Simulation summary

| Compound | Symmetry | Case | Functional | Remark | Result | lab value |
|---|---|---|---|---|---|---|
| Nb1 O4 Sb1 | Pna21, #33 | +1% equibiaxial strain in (001) | PBEsol | - | lowest optical phonon at the zone centre (negative if imaginary) 40.77 cm⁻¹; mean electronic relative permittivity 6.228; long-wavelength refractive index (mean over directions) 2.496 | unstrained Nb1 O4 Sb1 (stibiocolumbite, Pna21): refractive index 2.419 (single crystal, at 589 nm, middle principal value) |
| Ca1 P4 Pd4 Zr1 | C2/m, #12 | - | SevenNet-0 (machine-learned potential) | doubtful: it relaxed to a cell whose proportions differ from the given one's by over 8% | shear modulus (Hill average) 17.66 GPa; Young's modulus (Hill average) 50.49 GPa; Poisson's ratio (Hill average) 0.429; longitudinal speed of sound in a polycrystal 4.579 km/s; transverse speed of sound in a polycrystal 1.610 km/s; elastic Debye temperature 213.6 K | - |
| delafossite ScCuO2 | R-3m, #166 | +1.5% shear, axes [11-20] and [1-100] | CHGNet 0.3.0 (machine-learned potential) | - | energy relative to the unstrained cell 0.377 meV/atom; shear stress 0.610 GPa | - |
| Hf1 O6 Sn1 Sr1 Zr1 | R3m, #160 | - | MACE-MPA-0 (machine-learned potential) | - | volume 14.9 Å³/atom | - |